compound; space group; system; method; remark; result
F on O's site in amorphous In-Ga-Zn oxide (In:Ga:Zn = 2:1:3); -; at an O site originally bonded to Ga at 1.78 Å, Zn at 1.88 Å, Zn at 1.97 Å; HSE06 (relaxed in HSE06); "a learned potential made the glass; not checked against measurements; one site in one model"; Fermi level, counted upwards from the conduction band minimum, at which the ion takes two electrons and parts into a neutral O vacancy and a distant ion (charge +1) 0.60 eV
ordered In₀.₇₅Al₀.₂₅As; P-43m; bismuth on the aluminum site, an ordered alloy, with the pure elements as reservoirs; rev-vdW-DF2 with HSE06 band edges; not checked against measurements; "defect formation energy at mid-gap 2.20 eV; stable charge state q at midgap EF 1 e"
gaseous AlH(vinyl); -; name: hydrido(vinyl)aluminium; binary-encounter-Bethe (BEB) theory on G0W0 levels//ωB97X-D3(BJ); not checked against measurements; "total electron impact ionisation cross-section at 50 eV 9.30 Å²; total electron impact ionisation cross-section at 70 eV 9.35 Å²; total electron impact ionisation cross-section at 100 eV 8.71 Å²; total electron impact ionisation cross-section at 200 eV 6.51 Å²; total electron impact ionisation cross-section at 500 eV 3.65 Å²; total electron impact ionisation cross-section at 1000 eV 2.17 Å²"
P21/c Hf0.5Zr0.5O2 with 3.12% of the cations replaced by Si and 3.12% by Ce; -; fully relaxed Hf15Zr15SiCeO64 supercell, one special quasi-random structure; HSE06 on r²SCAN+rVV10 geometries; not checked against measurements; theoretical band gap Eg (counting any defect levels) 4.10 eV
HOCl + Si(GeH3)4 reaction yielding HCl + Si(GeH3)3(OGeH3) in water; -; 1 M undissociated species in pure water, implicit solvent only; ωB97M-V/C-PCM//B3LYP-D4; checked against only a few measurements; Gibbs free energy of reaction at 25 °C -314.7 kJ/mol
Ti2AlN; P63/mmc; Cl trapped at a vacancy of N; DFT (r2SCAN); not checked against measurements; "base-10 logarithm of the number of vacancies per host atom needed to bind half of the chlorine atoms at 100 °C -33.4; base-10 logarithm of the number of vacancies per host atom needed to bind half of the chlorine atoms at 400 °C -18.6; base-10 logarithm of the number of vacancies per host atom needed to bind half of the chlorine atoms at 800 °C -11.8"
elemental tantalum; No. 229; (123)[-1-11] shear loading, all other σij = 0; DFT (r2SCAN); past the first instability in r2SCAN; "stored elastic energy under 17.5% shear deformation 79.8 meV per atom; stored elastic energy under 19.8% shear deformation 96.2 meV per atom; stored elastic energy under 21% shear deformation 105.3 meV per atom; stored elastic energy under 22.8% shear deformation 117.7 meV per atom; stored elastic energy under 24.5% shear deformation 129.6 meV per atom"
hydroxylated wurtzite ZnO(10-10), with 3.0 terminal OH, 3.0 bridging OH and 3.0 H2O per nm²; -; reaction O-H* + AlCl3 → O-AlCl2* + HCl (first ligand exchange), 1.34 nm² cell; RPBE//r²SCAN+rVV10; not checked against measurements; reaction energy ΔE, separated reactants → separated products, at the most favorable site found -0.67 eV
1L SnGeSeTe (SnS-type, top Ge/Se, bottom Sn/Te); -; in a form that is relaxed from a start with the two planes slid opposite ways, and the metals close together between the chalcogens, on the polar form's lattice; DFT-LDA; "not checked against measurements; the gap closes away from the polar form, so it's sensitive to the k-mesh"; E_tot w.r.t. the polar form -54.69 meV per 4-atom cell
bare Ge(100), with buckled dimers (p(2×2)); -; reaction SiH2(NEt2)2 → SiH2(NEt2)* + NEt2* (dissociative adsorption), 1.28 nm² cell; rev-vdW-DF2//r²SCAN+rVV10; not checked against measurements; "reactant adsorption energy (negative if bound) -1.12 eV; E_rxn (product vs. separated reactants) -0.93 eV; ΔE_rxn from the separated reactants to the product, at the most favourable site found -1.12 eV"
wurtzite AlN; P63mc; B on Al's site next to a vacancy of N, net spin 0 μB at charge +3 and 1 μB at charge +2; DFT (r2SCAN); -; "configuration coordinate displacement ΔQ for the +3/+2 transition 3.04 amu^½ Å; largest atom displacement on changing charge state, +3/+2 0.40 Å"
silanol-terminated SiO2 (α-cristobalite, (101) face) with 4.9 single ≡Si–OH sites per nm²; -; "S atom (in HMnS; bonded to H and Mn; accepting an H bond from O) of the adsorbed product of the step O-Mn(EtCp)* + H2S → O-Mn(SH)* + EtCpH (earlier: Mn(EtCp)2 binds at O-H and loses EtCp as EtCpH), coverage 0.61 × 10¹⁴ cm⁻²"; r²SCAN+rVV10; the product may have lower forms; "S–H bond length 1.35 Å; S–Mn bond length 2.32 Å; H···A hydrogen-bond length (accepted from O) 2.33 Å; z coordinate relative to the highest non-hydrogen atom of the slab without adsorbate 2.4 Å"
hydroxylated (-111) surface of monoclinic ZrO2 with 4.5 bridging OH groups per nm²; -; "N atom (in C4H11N2Zr; bonded to 2 C and Zr) of the adsorbed product of the step O-Zr(NMe2)3* → O-Zr(NMe2)(NMeCH2)* + HNMe2 (earlier: Zr(NMe2)4 binds at O-H and loses NMe2 as HNMe2), coverage 0.75 × 10¹⁴ cm⁻²"; PBEsol ΔSCF on r²SCAN+rVV10 geometries; "not checked against measurements; the product may have lower forms"; N 1s core-level shift relative to N bonded to 2 C and Zr in gas-phase Zr(NMe2)4 -0.92 eV
Si-C bond oxidation by H2O2(aq) (low-k organosilicate, cluster model Si(OH)2F-CH3); -; multistep oxidation in 1 M etchant with 3 extra explicit solvent waters; r²SCAN-D4/SMD//B3LYP-D4; this method missed its lab check; "complexation free energy at 25 °C (reactant complex minus separated reactants) 12.2 kJ/mol; G(adduct intermediate) − G(separated reactants) at 25 °C 63.9 kJ/mol; Gibbs energy of the second transition state relative to the separated reactants (C-O forms, Si-C breaks and O-O breaks, 25 °C) 105.0 kJ/mol; ΔG of the product complex vs. separated reactants (25 °C) -319.0 kJ/mol"
amorphous Si3N4 with surface densities of 4.3 F per nm² and 4.3 NH per nm²; -; "O atom (in O2; bonded to O) of reacted O3 (split into O (on N) and O2 (on Si)), coverage 0.86 × 10¹⁴ cm⁻²"; r²SCAN ΔSCF on r²SCAN+rVV10 geometries; "not checked against measurements; one small patch, and a learned potential made the glass; the surface is metastable, as it has a lower form; other products may be lower"; initial-state part of the O 1s shift (relative to O bonded to 2 O in gaseous O3) -7.01 eV
palladium interstitial in amorphous TaC; -; geometry-optimized from the largest cavities, site average; PBEsol on r²SCAN geometries; "the same calculation in r2SCAN missed its lab check; a learned potential made the glass; the glass settled further at some sites; some hops end in hardly any well; single hops understate the barrier to diffusion"; "lowest single-hop migration barrier 1.79 eV; saddle-point energy of the lowest-barrier hop relative to bulk Pd 0.99 eV"